Calculated properties

## 4H SiC(0001)A on P-3m1 HfS2(0001)
r2SCAN+rVV10 results
work of interfacial separation: 1.17 J/m2
minimum distance across the interface d_min: 1.73 angstrom
interfacial dipole: -0.41 eV

## Zr0.9Mg0.1O1.9/GaN stack
dielectric-dependent PBE0 results
remark: a learned potential made the glass
calculated E_g,ins: 5.521 eV

## Pm-3m FeCo(110) on Pmc21 ScAlN2(110) [wurtzite (10-10)]
r2SCAN+rVV10 results
minimum distance across the interface d_min: 2.00 angstrom
interfacial dipole: 2.23 eV

## AlAs(110) with a Ni4B3 overlayer
r2SCAN meta-GGA results
interface energy per unit area: 1.21 J/m2

## HfO2 with a crystalline IrMo metal gate, with 2 interfacial O atoms per nm²
r2SCAN meta-GGA results
remark: a learned potential made the glass
separated-electrode WF: 5.214 eV
unrelaxed work of adhesion: 2.525 J/m2

## rhombohedral Ni3S2(10-11) grown on orthorhombic FeSe2(101)
r2SCAN+rVV10 results
minimum distance across the interface d_min: 2.24 angstrom
interfacial dipole: 0.12 eV

## HfO2 with a crystalline V3AlN4 metal gate, with 4.5 interfacial O atoms per nm²
r2SCAN meta-GGA results
remark: a learned potential made the glass
separated-electrode WF: 6.038 eV

## K(110)/Mg-terminated KMgF3(001)
r2SCAN+rVV10 results
metal–substrate distance: 2.18 angstrom

## Al(001)/CaCO3(10−14)
r2SCAN+rVV10 results
metal–substrate distance: 1.70 angstrom

## NiSb on AlGaN2(10-10)
r2SCAN meta-GGA results
interface energy per unit area: 2.04 J/m2

## Sb(0001)/corundum-type Al2O3(01−12)
r2SCAN+rVV10 results
metal–substrate distance: 2.70 angstrom

## orthorhombic AuSn4(010) grown on hexagonal CdS(10-10)
r2SCAN+rVV10 results
remark: this method failed a lab check: work of separation
work of interfacial separation: 0.61 J/m2

## HfO2 with an Ag3Ti metal gate
r2SCAN meta-GGA results
remark: a learned potential made the glass
separated-electrode WF: 3.822 eV
unrelaxed work of adhesion: 1.631 J/m2

## rhombohedral SrZrN2(10-14) grown on α-BaCu2S2(001)
r2SCAN+rVV10 results
work of interfacial separation: 1.72 J/m2
minimum distance across the interface d_min: 1.89 angstrom

## Pt3Sn(111)/YOF(0001)
r2SCAN+rVV10 results
metal–substrate distance: 2.59 angstrom

## K0.5Na0.5NbO3/BiAl0.5Ga0.5O3 heterostructure on BiAl0.5Ga0.5O3(001)
a dielectric-dependent hybrid+SOC results
ΔE_v (K0.5Na0.5NbO3 relative to BiAl0.5Ga0.5O3): -0.756 eV
calculated energy gap of K0.5Na0.5NbO3: 3.260 eV
calculated energy gap of BiAl0.5Ga0.5O3: 3.164 eV

## ML PtS2 on a Ta(111) electrode
r2SCAN+rVV10 results
remark: the sheet didn't stay whole
rigid work of separation: 7.283 J/m2
interlayer spacing at the contact: 1.015 angstrom
WF of the contact: 3.898 eV
vacuum level with the sheet relative to that without it: 1.729 eV

## Si0.8Al0.2O1.63N0.18/Si stack
r2SCAN meta-GGA results
remark: a learned potential made the glass; this method failed its lab check
mass density of the insulator: 2.386 g cm⁻³
high-frequency dielectric constant of the insulator: 2.345

## ML BiOBr on a Sc(0001) electrode
r2SCAN+rVV10 results
rigid work of separation: 1.301 J/m2
interlayer spacing at the contact: 2.239 angstrom
WF of the contact: 3.864 eV
vacuum level with the sheet relative to that without it: 0.291 eV

## H-terminated diamond(110) with a Ti2AlN overlayer
r2SCAN meta-GGA results
interface energy per unit area: 0.62 J/m2

## R-3c LaAlO3(01-12) on Im-3m Ta(100)
r2SCAN+rVV10 results
remark: an idealized interface; this method failed its lab check
frozen-ion inverse interfacial capacitance: 1.2 m²/F
additional equivalent oxide thickness (EOT) with clamped ions: 0.4 angstrom

## cubic Ir(100) grown on rhombohedral Al6Ge5(11-20)
r2SCAN+rVV10 results
remark: this method failed a lab check: work of separation
work of interfacial separation: 5.44 J/m2

## V3Rh on GaN(10-10)
r2SCAN with HSE06 band edges results
remark: this method failed its lab check
φ_Bn: 0.64 eV
φ_Bp: 2.51 eV

## tetragonal Sr4P2O(001)/eulytite-type Bi4Ge3O12(100) junction
r2SCAN+rVV10 with HSE06 band edges results
ΔE_v (Sr4P2O relative to Bi4Ge3O12): 2.62 eV

## Si(001) with a Ru2Si overlayer, with interfacial In
r2SCAN with HSE06 band edges results
remark: this method failed its lab check
φ_Bn: 0.52 eV
φ_Bp: 0.60 eV

## R-3m Bi3Se4(0001) on Cmcm ZrSi(010)
r2SCAN+rVV10 results
work of interfacial separation: 0.83 J/m2
minimum distance across the interface d_min: 2.30 angstrom
contact potential difference: 0.43 eV

## tetragonal Si3Ge(112) [diamond structure (110)]/tetragonal AlGaAs2(100) [zincblende (110)] junction, lattice match 2
r2SCAN+rVV10 results
remark: not checked against measurements
ΔE_v (Si3Ge relative to AlGaAs2): 0.40 eV
ΔE_c (Si3Ge relative to AlGaAs2): -0.51 eV

## Tl(0001) on SrHfO3(001) (orthorhombic perovskite structure)
r2SCAN+rVV10 with HSE06 band edges results
φ_Bn: 2.16 eV

## Al2O3 with a crystalline WN metal gate
r2SCAN meta-GGA results
remark: a learned potential made the glass
separated-electrode WF: 5.001 eV
unrelaxed work of adhesion: 1.384 J/m2

## tetragonal CuInSe2(110)/cubic InP(110) junction
r2SCAN+rVV10 with dielectric-dependent hybrid r2SCAN band edges results
remark: this method missed its lab check
ΔE_c (CuInSe2 relative to InP): -0.47 eV

## In(101)/CaO(001)
r2SCAN+rVV10 results
remark: this method failed a lab check: a work of adhesion's change between two substrates
work of separation (WoS): 0.64 J/m2
work of adhesion (capped at twice the metal surface energy): 0.64 J/m2
contact angle (CA): 76 degrees

## Pt on ZnO(10-10)
r2SCAN meta-GGA results
interface energy per unit area: 1.57 J/m2